With r²SCAN+rVV10, we obtain for monoclinic P21/c HfO2 with 1.56% anion-site C doping and 1.56% of O sites vacant for charge compensation (stress-free, Hf32CO62 cell) a Hf effective coordination number of 6.6, a mean bond length at Hf sites of 2.126 angstrom, an O effective coordination number of 3.4, a mean bond length at O sites of 2.127 angstrom, a C effective coordination number of 3.9 and a mean bond length at C sites of 2.140 angstrom.
Calculations on antipolar orthorhombic (Pbca) HfO2 with N on 3.12% of the anion sites and compensating vacancies on 1.56% of the O sites (clamped to the polar phase's (001) plane at 0% biaxial strain, in its own lowest orientation, Hf32O61N2 cell) with r²SCAN+rVV10 yield a Hf effective coordination number of 6.8, a mean bond length at Hf sites of 2.136 angstrom, an O effective coordination number of 3.4, a mean bond length at O sites of 2.135 angstrom, a N effective coordination number of 3.8 and a mean bond length at N sites of 2.117 angstrom.
Calculations on magnesium and hafnium co-doped Al0.75Sc0.25N, rocksalt phase, at 4.17% and 4.17% of the cation sites, respectively (stress-free, one quasi-random Al32Sc12Hf2Mg2N48 cell) with r²SCAN+rVV10 yield a Hf effective coordination number of 5.9, a mean bond length at Hf sites of 2.139 angstrom, a N effective coordination number of 5.8 and a mean bond length at N sites of 2.093 angstrom.